Calculated properties

Compound & Space group & System & Method & Theoretical smallest direct gap [eV] \\
\hline
Ga5Al2P4As3 & R3m & - & DFT (PBEsol) & 1.125 \\
AgSnI$_{3}$ & P1 & - & DFT-LDA & 1.428 \\
ordered Mg$_{0.5}$Cd$_{0.5}$GeP$_{1.5}$As$_{0.5}$ & P1 & +3% uniaxial strain along [010] & B1WC & 1.772 \\
In2GaAlN4 & P3m1 & on the lattice of Sc2GaAlN4 & r2SCAN meta-GGA & 1.052 \\